Simulation summary

With HSE06-D3(BJ)//r2SCAN+rVV10 with a ωB97M-V cluster correction, we obtain for the reaction N-SiH2(NHtBu)* + H → N-SiH(NHtBu)* + H2 (hydrogen abstraction by a radical; following N-H* + SiH2(NHtBu)2 → N-SiH2(NHtBu)* + tBuNH2; the grafted Si is bonded to one NH of the surface) on β-Si3N4(0001) with 6.0 NH2 and 6.0 NH per nm² (1.50 nm² cell) (remark: not checked against measurements) a reaction energy (from the separated reactants to the separated products) of -0.44 eV, a reaction energy (from the separated reactants to the adsorbed products, before desorption) of -0.49 eV and a desorption energy of the gaseous product of 0.05 eV. With HSE06-D3(BJ)//r2SCAN+rVV10 with a CCSD(T) cluster correction, we obtain for the etch step (*Si)2(*SiF)SiF + Cl(g) → (*Si)2SiClF + *SiF• (Cl• breaking the Si-Si dimer bond) on Si(100)-(2×1) passivated with one F per dimer atom (two per dimer) (1.18 nm² supercell) (remark: not checked against measurements; without the halogen atom's spin-orbit coupling) a reaction energy (from the separated reactants to the product) of -2.05 eV. With optB88-vdW//rev-vdW-DF2, we obtain for the decomposition of surface-bound H2O to surface-bound OH and H on Mo(321) with 7.2 coadsorbed Br atoms per nm² (supercell area of 1.11 nm²) (remark: not checked against measurements) a reaction energy (each species adsorbed separately) of -1.25 eV. With r2SCAN+rVV10, we obtain for the reaction SiH4 → SiH3* + H* (dissociative adsorption) on bare Nb(110) (1.23 nm² cell) (remark: not checked against measurements) a reaction energy (from the separated reactants to the product) of -2.78 eV and a reaction energy (from the separated reactants to the product, at the best site found) of -3.01 eV.